Computed values

compound & system & method & minimum intermolecular Mo–O distance [Å] \\
\hline
solid MoSn(tBu)2(C5H5)(Me)(CO)3 & crystalline molecular solid, C2/c symmetry, primitive-cell Z = 4 & rev-vdW-DF2 & 4.07 \\